Calculated properties

crystal & space group & method & remark & energy of mixing from HfBi3 and HfSb3 in the Cmcm structure [meV/atom] \\
\hline
HfBi2Sb & Cmc21 & OFR2 & doubtful: it includes the strain energy of another functional's geometry & -2.114 \\